First-principles data

Calculations on the reaction Ru(CH3NC(CH3)NCH2)(Me-amd)* → Ru(Me-amd)* + CH3NC(CH3)NCH2* on Al-terminated RuAl(100) (Me-amd: N,N'-dimethylacetamidinate) with harmonic transition-state theory on rev-vdW-DF2 (remark: this method missed its lab check on barriers; the barrier may be far too high, as the path may not begin at the reactant's lowest pose) yield a log10 of the forward rate constant in s⁻¹ (200 °C) of -1.6, a log10 of the forward rate constant in s⁻¹ (300 °C) of 1.1, a log10 of the forward rate constant in s⁻¹ (400 °C) of 3.0 and a log10 of the backward rate constant in s⁻¹ (300 °C, per site at unit coverages) of 4.4. With harmonic transition-state theory on rev-vdW-DF2, we obtain for CH2CO(ads) → CHCO(ads) + H(ads) on the Co(0001) surface (remark: this method missed its lab check on barriers) a log10 of the forward rate constant in s⁻¹ (200 °C) of 11.0, a log10 of the forward rate constant in s⁻¹ (300 °C) of 11.4, a log10 of the forward rate constant in s⁻¹ (400 °C) of 11.6, a log10 of the backward rate constant in s⁻¹ (300 °C, per site at unit coverages) of 5.9 and a log10 of the reaction probability per collision from the gas (300 °C) of 0.0. With harmonic transition-state theory on optB88-vdW//rev-vdW-DF2, we obtain for SiF3CH3(ads) → SiF2CH3(ads) + F(ads) on the Mo(110) surface (remark: the same calculation in rev-vdW-DF2 missed its lab check on barriers; DFT didn't follow the whole path) a log10 of the forward rate constant in s⁻¹ (200 °C) of 7.4, a log10 of the forward rate constant in s⁻¹ (300 °C) of 8.0, a log10 of the forward rate constant in s⁻¹ (400 °C) of 8.5, a log10 of the backward rate constant in s⁻¹ (300 °C, per site at unit coverages) of 2.9 and a log10 of the reaction probability per collision from the gas (300 °C) of -4.1. Calculations on the reaction AlH(N(CH3)2)* → AlH* + N(CH3)2* on Al-terminated θ-CuAl2(001) with harmonic transition-state theory on RPBE//rev-vdW-DF2 (remark: the surface itself rearranges) yield a log10 of the forward rate constant in s⁻¹ (200 °C) of 5.1, a log10 of the forward rate constant in s⁻¹ (300 °C) of 6.6, a log10 of the forward rate constant in s⁻¹ (400 °C) of 7.7 and a log10 of the backward rate constant in s⁻¹ (300 °C, per site at unit coverages) of 9.2. With harmonic transition-state theory on r2SCAN+rVV10//rev-vdW-DF2, we obtain for Al–I bond cleavage in Al(CH3CH(CH3)O)I* to give Al(CH3CH(CH3)O)* + I* on Al-terminated γ-TiAl(110) (remark: the same calculation in rev-vdW-DF2 missed its lab check on barriers; the slab's lower magnetic state isn't used) a log10 of the forward rate constant in s⁻¹ (200 °C) of 4.7, a log10 of the forward rate constant in s⁻¹ (300 °C) of 6.1, a log10 of the forward rate constant in s⁻¹ (400 °C) of 7.0 and a log10 of the backward rate constant in s⁻¹ (300 °C, per site at unit coverages) of 11.7. With harmonic transition-state theory on r2SCAN+rVV10//rev-vdW-DF2, we obtain for CO* → C* + O* on O-precovered Ru(0001) (11.8 O/nm²) (supercell area of 1.02 nm²) (remark: the same calculation in rev-vdW-DF2 missed its lab check on clean surfaces' barriers) a log10 of the forward rate constant in s⁻¹ (200 °C) of -30.8, a log10 of the forward rate constant in s⁻¹ (300 °C) of -23.4, a log10 of the forward rate constant in s⁻¹ (400 °C) of -18.2, a log10 of the backward rate constant in s⁻¹ (300 °C, per site at unit coverages) of -2.2 and a log10 of the reaction probability per collision from the gas (300 °C, if the layer doesn't block it) of -23.8. Calculations on the reaction Sc(CH3CH(CH2)CH3)I2* → Sc(CH3C(CH2)CH3)I2* + H* on Al/Sc-terminated Al3Sc(111) with harmonic transition-state theory on RPBE//rev-vdW-DF2 (remark: the barrier may be too low, as DFT didn't follow the whole path) yield a log10 of the forward rate constant in s⁻¹ (200 °C) of 6.2, a log10 of the forward rate constant in s⁻¹ (300 °C) of 7.4, a log10 of the forward rate constant in s⁻¹ (400 °C) of 8.2 and a log10 of the backward rate constant in s⁻¹ (300 °C, per site at unit coverages) of 5.8. With harmonic transition-state theory on rev-vdW-DF2, we obtain for the reaction SiF3* → SiF2* + F* on Si-terminated IrSi(011) (axes b < a < c) (remark: this method missed its lab check on barriers) a log10 of the forward rate constant in s⁻¹ (200 °C) of 10.4, a log10 of the forward rate constant in s⁻¹ (300 °C) of 10.7, a log10 of the forward rate constant in s⁻¹ (400 °C) of 10.9 and a log10 of the backward rate constant in s⁻¹ (300 °C, per site at unit coverages) of 6.7. With harmonic transition-state theory on RPBE//rev-vdW-DF2, we obtain for C2H2_ad → 2 CH_ad on Si/Ti-terminated Ti5Si3(0001) (remark: its magnetic state may differ from rev-vdW-DF2's; the program warned about an electronic state; the saddle has no imaginary mode on a rigid slab; the barrier may be too low, as DFT didn't follow the whole path) a log10 of the forward rate constant in s⁻¹ (200 °C) of -5.0, a log10 of the forward rate constant in s⁻¹ (300 °C) of -1.7 and a log10 of the forward rate constant in s⁻¹ (400 °C) of 0.6. Calculations on CCHCHCHC(ads) → CCHCHCC(ads) + H(ads) on the Rh(211) surface with harmonic transition-state theory on RPBE//rev-vdW-DF2 yield a log10 of the forward rate constant in s⁻¹ (200 °C) of 2.8, a log10 of the forward rate constant in s⁻¹ (300 °C) of 4.7, a log10 of the forward rate constant in s⁻¹ (400 °C) of 6.0 and a log10 of the backward rate constant in s⁻¹ (300 °C, per site at unit coverages) of 7.6. Calculations on the reaction Hacac* → acac* + H* on Sc/Si-terminated ScSi(010) (axes c < a < b) (Hacac: acetylacetone (enol), acac: acetylacetonate) with harmonic transition-state theory on r2SCAN+rVV10//rev-vdW-DF2 (remark: the same calculation in rev-vdW-DF2 missed its lab check on barriers; the program warned about an electronic state) yield a log10 of the forward rate constant in s⁻¹ (200 °C) of 5.6, a log10 of the forward rate constant in s⁻¹ (300 °C) of 6.9, a log10 of the forward rate constant in s⁻¹ (400 °C) of 7.8, a log10 of the backward rate constant in s⁻¹ (300 °C, per site at unit coverages) of -1.5 and a log10 of the reaction probability per collision from the gas (300 °C) of 0.0. With harmonic transition-state theory on optB88-vdW//rev-vdW-DF2, we obtain for the reaction CoH(PF2)(PF3)* → CoH(PF3)* + PF2* on Al/Co-terminated CoAl(110) (remark: the same calculation in rev-vdW-DF2 missed its lab check on barriers) a log10 of the forward rate constant in s⁻¹ (200 °C) of 5.0, a log10 of the forward rate constant in s⁻¹ (300 °C) of 6.4 and a log10 of the forward rate constant in s⁻¹ (400 °C) of 7.3. Calculations on CH3N(CH2)CH2C(CH2)O(a) → CH2C(CH2)O(a) + CH3NCH2(a) on the copper (111) surface with harmonic transition-state theory on rev-vdW-DF2 (remark: this method missed its lab check on barriers) yield a log10 of the forward rate constant in s⁻¹ (200 °C) of 2.4, a log10 of the forward rate constant in s⁻¹ (300 °C) of 4.5, a log10 of the forward rate constant in s⁻¹ (400 °C) of 5.9 and a log10 of the backward rate constant in s⁻¹ (300 °C, per site at unit coverages) of 2.2. With harmonic transition-state theory on r2SCAN+rVV10//rev-vdW-DF2, we obtain for the reaction Ta(NH3)I3* → Ta(NH2)(HI)I2* on N-terminated ε-TaN(10-11) (remark: the same calculation in rev-vdW-DF2 missed its lab check on barriers; only an estimate, as no saddle converged) a log10 of the forward rate constant in s⁻¹ (200 °C) of -11.0, a log10 of the forward rate constant in s⁻¹ (300 °C) of -6.6, a log10 of the forward rate constant in s⁻¹ (400 °C) of -3.6 and a log10 of the backward rate constant in s⁻¹ (300 °C) of 6.0. Calculations on bond cleavage in MoO2Br2* yielding MoO2Br* and Br* on the Mo/N-terminated (001) facet of β-phase Mo2N with harmonic transition-state theory on RPBE//rev-vdW-DF2 (remark: it probably has a faster way to split) yield a log10 of the forward rate constant in s⁻¹ (200 °C) of 10.6, a log10 of the forward rate constant in s⁻¹ (300 °C) of 11.0, a log10 of the forward rate constant in s⁻¹ (400 °C) of 11.2, a log10 of the backward rate constant in s⁻¹ (300 °C, per site at unit coverages) of 11.3 and a log10 of the reaction probability per collision from the gas (300 °C) of 0.0. Calculations on CH2C(CH2)OH(ads) → CH2C(CH2)O(ads) + H(ads) on the Ir(111) surface with harmonic transition-state theory on rev-vdW-DF2 (remark: this method missed its lab check on barriers) yield a log10 of the forward rate constant in s⁻¹ (200 °C) of 9.7, a log10 of the forward rate constant in s⁻¹ (300 °C) of 10.1, a log10 of the forward rate constant in s⁻¹ (400 °C) of 10.5 and a log10 of the backward rate constant in s⁻¹ (300 °C, per site at unit coverages) of 6.1. Calculations on the reaction COOH* → CO2* + H* on Co/Si-terminated CoSi(100) with harmonic transition-state theory on RPBE//rev-vdW-DF2 yield a log10 of the forward rate constant in s⁻¹ (200 °C) of 2.1, a log10 of the forward rate constant in s⁻¹ (300 °C) of 4.1, a log10 of the forward rate constant in s⁻¹ (400 °C) of 5.4 and a log10 of the backward rate constant in s⁻¹ (300 °C, per site at unit coverages) of 4.1. Calculations on splitting of chemisorbed SiI2N(CH3)2 into adsorbed SiIN(CH3)2 and an iodine adatom on Si-terminated C54-type TiSi2(111) with harmonic transition-state theory on RPBE//rev-vdW-DF2 yield a log10 of the forward rate constant in s⁻¹ (200 °C) of 9.6, a log10 of the forward rate constant in s⁻¹ (300 °C) of 10.2, a log10 of the forward rate constant in s⁻¹ (400 °C) of 10.6 and a log10 of the backward rate constant in s⁻¹ (300 °C, per site at unit coverages) of 8.3. With harmonic transition-state theory on optB88-vdW//rev-vdW-DF2, we obtain for Ti(CH3)I3* → TiI3* + CH3* on Al-terminated Al3Ti(110) (remark: the same calculation in rev-vdW-DF2 missed its lab check on barriers) a log10 of the forward rate constant in s⁻¹ (200 °C) of 9.8, a log10 of the forward rate constant in s⁻¹ (300 °C) of 10.5, a log10 of the forward rate constant in s⁻¹ (400 °C) of 11.0 and a log10 of the backward rate constant in s⁻¹ (300 °C, per site at unit coverages) of 9.2. Calculations on the reaction TaCp(CO)4* → TaCp(CO)3* + CO* on Si-terminated TaSi2(10-12) with harmonic transition-state theory on RPBE//rev-vdW-DF2 (remark: the surface itself rearranges; no saddle, and the path may rise further; the reactant is unbound in this method, so this means little) yield a log10 of the forward rate constant in s⁻¹ (200 °C) of 8.5, a log10 of the forward rate constant in s⁻¹ (300 °C) of 9.0 and a log10 of the forward rate constant in s⁻¹ (400 °C) of 9.4. Calculations on AlH(CH3)F(a) → Al(CH3)F(a) + H(a) on RhAl(110)-Al/Rh with harmonic transition-state theory on r2SCAN+rVV10//rev-vdW-DF2 (remark: the same calculation in rev-vdW-DF2 missed its lab check on barriers) yield a log10 of the forward rate constant in s⁻¹ (200 °C) of 12.7, a log10 of the forward rate constant in s⁻¹ (300 °C) of 12.9, a log10 of the forward rate constant in s⁻¹ (400 °C) of 13.0, a log10 of the backward rate constant in s⁻¹ (300 °C, per site at unit coverages) of 13.1 and a log10 of the reaction probability per collision from the gas (300 °C) of 0.0. With harmonic transition-state theory on optB88-vdW//rev-vdW-DF2, we obtain for the reaction Si2* → 2 Si* on Si-terminated tetragonal MoSi2(112) (remark: the same calculation in rev-vdW-DF2 missed its lab check on barriers; the surface itself rearranges; the saddle has no imaginary mode on a rigid slab) a log10 of the forward rate constant in s⁻¹ (200 °C) of 10.1, a log10 of the forward rate constant in s⁻¹ (300 °C) of 10.6 and a log10 of the forward rate constant in s⁻¹ (400 °C) of 11.0. With harmonic transition-state theory on optB88-vdW//rev-vdW-DF2, we obtain for WOF2(ads) → WOF(ads) + F(ads) on the W(110) surface (remark: the same calculation in rev-vdW-DF2 missed its lab check on barriers) a log10 of the forward rate constant in s⁻¹ (200 °C) of 11.0, a log10 of the forward rate constant in s⁻¹ (300 °C) of 11.4, a log10 of the forward rate constant in s⁻¹ (400 °C) of 11.6, a log10 of the backward rate constant in s⁻¹ (300 °C, per site at unit coverages) of 8.5 and a log10 of the reaction probability per collision from the gas (300 °C) of 0.0. With harmonic transition-state theory on optB88-vdW//rev-vdW-DF2, we obtain for the reaction CH2CCCCH2* → CH2CC* + CH2C* on Ru/Si-terminated CsCl-type RuSi(110) (remark: the same calculation in rev-vdW-DF2 missed its lab check on barriers) a log10 of the forward rate constant in s⁻¹ (200 °C) of 6.0, a log10 of the forward rate constant in s⁻¹ (300 °C) of 7.4, a log10 of the forward rate constant in s⁻¹ (400 °C) of 8.3, a log10 of the backward rate constant in s⁻¹ (300 °C, per site at unit coverages) of 4.1 and a log10 of the reaction probability per collision from the gas (300 °C) of 0.0.